According to DFT-r2SCAN, Sc2InAl3Cd3O12 (Cm) has an electron effective mass m* of 0.41 m0.